First-principles data

* a-InGaZnO (In:Ga:Zn = 1:2:1), O atom (bonded to 2 In and 2 Ga; 3.75 Å from the defect) at an O vacancy (charge +2; the missing O was bonded to 1 In, 1 Ga and 1 Zn; nearest metals Zn at 2.1 Å, Ga at 2.7 Å, In at 2.9 Å, Zn at 3.4 Å and Ga at 3.5 Å): HSE06 on r2SCAN geometries (remark: such values missed their lab check; a learned potential made the glass; includes a lasting rearrangement of the glass) ¹⁷O quadrupolar coupling constant C_Q 3.59 MHz